First-principles data

1. Ga2CuCa3P3S (R3m): an optimally tuned hybrid (PBE-based, with a spin-orbit correction) computed band gap indirectness (E_dir − E_g) from the optimally tuned hybrid 0.48 eV
2. W2NbS5Cl (R3m): an optimally tuned hybrid (PBE-based, with a spin-orbit correction) computed band gap indirectness (E_dir − E_g) from the optimally tuned hybrid 0.67 eV
3. SrSi4O9 (P21): an optimally tuned hybrid (PBE-based, with a spin-orbit correction) computed band gap indirectness (E_dir − E_g) from the optimally tuned hybrid 0.10 eV
4. InAgTlLiSe4 (I-4): an optimally tuned hybrid (PBE-based, with a spin-orbit correction) computed band gap indirectness (E_dir − E_g) from the optimally tuned hybrid 0.00 eV
5. BeGaSiN3 (P21): an optimally tuned hybrid (PBE-based, with a spin-orbit correction) computed band gap indirectness (E_dir − E_g) from the optimally tuned hybrid 0.00 eV
6. Tl6W2TeO18 (P321): an optimally tuned hybrid (PBE-based, with a spin-orbit correction) computed band gap indirectness (E_dir − E_g) from the optimally tuned hybrid 0.00 eV
7. pyrochlore Y2Hf2O7 (Fd-3m): an optimally tuned hybrid (PBE-based, with a spin-orbit correction) computed band gap indirectness (E_dir − E_g) from the optimally tuned hybrid 0.00 eV
8. TiGa5Sc3ZnO15 (C2/m): an optimally tuned hybrid (PBE-based, with a spin-orbit correction) computed band gap indirectness (E_dir − E_g) from the optimally tuned hybrid 0.00 eV
9. SrCaTeSe (R3m): an optimally tuned hybrid (PBE-based, with a spin-orbit correction) computed band gap indirectness (E_dir − E_g) from the optimally tuned hybrid 1.03 eV
10. Li2PbS2 (P-3m1): an optimally tuned hybrid (PBE-based, with a spin-orbit correction) computed band gap indirectness (E_dir − E_g) from the optimally tuned hybrid 0.00 eV
11. TiHfMg2N4 (C2/c): an optimally tuned hybrid (PBE-based, with a spin-orbit correction) computed band gap indirectness (E_dir − E_g) from the optimally tuned hybrid 0.00 eV
12. Be2LiBO4 (I-42m): an optimally tuned hybrid (PBE-based) computed band gap indirectness (E_dir − E_g) from the optimally tuned hybrid 0.05 eV, tuned percentage of short-range HF exchange 36.1 %, Wannier spread Ω of the orbital used for tuning 0.78 Å²